At the LAK on r2SCAN geometries level, an O atom (bonded to 2 In and 2 Zn at 2.01 to 2.31 Å) in a-InZnO (In:Zn = 1:1) (no defects, quench #2) (remark: such values missed their lab check; a learned potential made the glass) shows a ¹⁷O C_Q of 2.85 MHz.
At the r2SCAN+rVV10 level, a La-on-Ge substitution in α-GeTe shows a QTAIM charge of the La atom with the defect in the +1 charge state of 1.67 e.
At the r²SCAN level, the As–vacancy pair moving on the Si sublattice in 4H-SiC (space group P6$_{3}$mc) (path: the lowest for long-range travel within one plane, charge -2) (remark: a rival form or path lies close; the supercell may bias an open shell's anisotropy; not checked against measurements) shows a ΔP$_{min}$, lowest principal value of the transition-state elastic dipole tensor less the orientational average of the ground-state one (P > 0 for expansion) of -14.8 eV, an intermediate principal component of the activation elastic dipole, saddle point minus orientation-averaged ground state (positive if it expands the crystal) of -5.0 eV and a largest eigenvalue of ΔP$_{ij}$ = P$_{ij}$(saddle) − ⟨P$_{ij}$(ground state)⟩ averaged over orientations (positive for lattice expansion) of 12.7 eV.
At the r2SCAN with semicore states level, an In atom (bonded to 6 O at 2.10 to 2.43 Å) (the higher in coupling of 2 such) in InGaZnO$_{4}$ in the amorphous phase (no defects, quench #6) (remark: such values missed their lab check, which had only other elements; a learned potential made the glass) shows a nuclear quadrupole interaction constant C_Q(¹¹⁵In) of 201 MHz.
According to optB88-vdW//rev-vdW-DF2, the reaction Ru(CO)* → Ru* + CO* on Ru(10-11) (remark: this method puts whole depositions too far uphill) has a ΔE$_{r}$ (each adsorbed species calculated separately) of -0.09 eV.
At the r2SCAN+rVV10//rev-vdW-DF2 level, CHC* → CH* + C* on Ru/Si-terminated RuSi(110) (CsCl structure) (remark: not checked against measurements) shows a ΔE$_{r}$ (each adsorbed species calculated separately) of 0.46 eV.
At the PBEsol ΔSCF on r2SCAN+rVV10 geometries level, an O atom (in a molecule with no bond to the surface; bonded to H and C; donating an H bond to O) of intact adsorbed acetylacetone (enol) on amorphous SiO$_{2}$ bearing 4.1 OH groups per square nanometer (adsorbate coverage of 0.69 per nm²) (remark: not checked against measurements; one small patch, and a learned potential made the glass; the surface is metastable, as it has a lower form) shows a core-level O 1s binding-energy shift (relative to O bonded to H and C in gaseous Hacac) of 0.04 eV.
At the optB88-vdW//rev-vdW-DF2 level, the reaction MoBr4* + Al* → MoBr3* + AlBr* on Mo(110) (remark: the same calculation in rev-vdW-DF2 missed its lab check; close to its periodic image, so may depend on the cell's size; a reactant or product has no intact minimum; further bonds break past the saddle) shows a transition-state energy relative to the separately adsorbed reactants of 0.41 eV.